Computed values

Y₂O₂S (P6₃/mmc) | r²SCAN | self-trapped hole level depth 1.23 eV | self-trapping energy for holes 0.18 eV
alpha-AlNaO₂ (R3̄m) | r²SCAN | self-trapped hole level depth 2.19 eV | self-trapping energy for holes 0.77 eV
In₂TeSe₄ (I4/m) | r2SCAN+rVV10 | self-trapped hole level depth 0.65 eV | self-trapping energy for holes 0.20 eV
RbCsC₂O₄ (P2₁/c) | r2SCAN+rVV10 | self-trapped hole level depth 2.95 eV | self-trapping energy for holes 1.24 eV
Sr3SiO5 (P4/ncc) | r²SCAN | self-trapped hole level depth 1.90 eV | self-trapping energy for holes 0.78 eV
N₃SO₂F (Cc) | r2SCAN+rVV10 | self-trapped hole level depth 1.42 eV | self-trapping energy for holes 0.53 eV
benitoite-type BaSi₄O₉ | r²SCAN | self-trapped hole level depth 1.93 eV | self-trapping energy for holes 0.68 eV
RaSr₂O₆ (C2/m) | r²SCAN | self-trapped hole level depth 2.60 eV | self-trapping energy for holes 1.12 eV